DFT results

r²SCAN+rVV10 run on HfF₄(1̄11), reaction Hf* + F* + C2H6(g) → Hf(C2H5)* + HF(g) at a top Hf atom (originally bonded to 6 F), 1.78 nm² cell (remark: not checked against measurements) finished: energy of reaction for ligand uptake = 2.36 eV
ωB97M-V//r²SCAN+rVV10 run on surface-fluorinated α-Al₂O₃(0001), 10.2 F nm⁻², reaction AlBr2* + F* + HBr(g) → AlBr3* + HF(g) at a top Al atom (originally bonded to 3 F and 3 O), in a rebuilt form of the surface, 1.37 nm² cell (remark: not checked against measurements; a state may be metastable; the surface has many rebuilt forms, and lower ones may exist) finished: energy of reaction for ligand uptake = 0.63 eV
RPBE//r²SCAN+rVV10 run on α-AlF₃(011̄2) at its sixfold-coordinated site, reaction Al(acac)2* + F* + Sn(acac)2(g) → Al(acac)3* + SnF(acac)(g) at a top Al atom (originally bonded to 6 F), 1.92 nm² cell (remark: not checked against measurements; a state may be metastable; crowded by its periodic images) finished: energy of reaction for ligand uptake = 0.62 eV
HSE06-D3(BJ)//r²SCAN+rVV10 run on β-phase ZrF₄(1̄11), reaction Zr(Me2amd)* + F* + H(Me2amd)(g) → Zr(Me2amd)2* + HF(g) (Me2amd = N,N'-dimethylacetamidinate) at a top Zr atom (originally bonded to 6 F), 1.80 nm² cell (remark: not checked against measurements) finished: energy of reaction for ligand uptake = 0.95 eV
ωB97M-V//r²SCAN+rVV10 run on fluorine-terminated rutile SnO₂(110) at 9.3 F nm⁻², reaction Sn* + NH3(g) → Sn(NH3)* at a top Sn atom (originally bonded to 5 O and 1 F), 1.29 nm² cell (remark: not checked against measurements; a state may be metastable; sensitive to the slab's thickness) finished: energy of reaction for ligand uptake = -1.03 eV
ωB97M-V//r²SCAN+rVV10 run on ZnF₂(110) slab with one more ZnF₂ unit, reaction Zn* + F* + CH3OH(g) → Zn(OCH3)* + HF(g) at the added Zn atom (originally bonded to 5 F), 1.65 nm² cell (remark: not checked against measurements) finished: energy of reaction for ligand uptake = 0.08 eV
RPBE//r²SCAN+rVV10 run on GaF₃ in the amorphous phase, reaction Ga(PMe3)* + PMe3(g) → Ga(PMe3)2* at a top Ga atom (originally bonded to 5 F), 1.39 nm² cell (remark: not checked against measurements; a state may be metastable; one site of one small amorphous model) finished: energy of reaction for ligand uptake = -0.23 eV
RPBE//r²SCAN+rVV10 run on LaCl₃(101̄0), reaction La* + DME(g) → La(DME)* (DME = 1,2-dimethoxyethane) at a top La atom (originally bonded to 8 Cl), 1.96 nm² cell (remark: not checked against measurements) finished: energy of reaction for ligand uptake = 0.05 eV